Computed values

Calculations on WBaO4 [I4_1/amd, No. 141] with r2SCAN meta-GGA yield a ΔH_f of -2.83 eV per atom. Measurements on WBaO4 (I41/a) find a formation enthalpy of -1703 kJ/mol, or -2.942 eV/atom (298 K).

Calculations on In2Mg3F8 [C2/m, No. 12] with r2SCAN+rVV10 yield a shear modulus of 8.4 GPa, a modulus of elasticity of 22.4 GPa, a Poisson's ratio σ of 0.34, a ρ_calc of 3.59 g cm⁻³, a bulk modulus B of 17.4 GPa and an A_U of 26.

Calculations on GaZnY3 [Cmcm, No. 63] with r2SCAN meta-GGA yield a shear modulus of 38.4 GPa, a modulus of elasticity of 95.0 GPa, a Poisson's ratio σ of 0.24, a ρ_calc of 5.36 g cm⁻³, a bulk modulus B of 59.9 GPa and an A_U of 0.63.

Calculations on Ba2SrCa3Te6 [C2/m] with r2SCAN with spin–orbit coupling yield a spin-splitting energy ΔE (VB) of 0.00 meV, a linear spin-splitting coefficient for holes of 0.00 eV Å, a conduction band spin-splitting energy of 0.00 meV and a spin-splitting parameter α of the conduction band of 0.00 eV Å.

Calculations on Hf2SrF11 [Ibam, No. 72] with r2SCAN meta-GGA yield a magnitude of the Hf quadrupole coupling constant of 1715 MHz and a maximum hafnium nuclear quadrupole resonance (NQR) frequency of 343 MHz.

Calculations on Tutton salt Cs2Mg(SO4)2·6H2O with r2SCAN meta-GGA yield a hole effective mass along the b axis of 22 mₑ and an effective mass of holes at 19° to the bc-plane normal of 31 mₑ.

Calculations on BiAg2BaSb [P4/nmm, No. 129] with r2SCAN+rVV10 yield a minimum Ag–Sb interatomic distance of 2.70 Å, a minimum Ag–Bi interatomic distance of 2.97 Å and a minimum Ba–Sb interatomic distance of 3.63 Å.

With r2SCAN meta-GGA, we obtain for Ga2Ir2Ti [Pmmn, No. 59] a CIELAB lightness L* of 77, a CIELAB a* of 1, a CIELAB b* (+ yellow, − blue) of 2 and a C* (CIELAB color) of 3.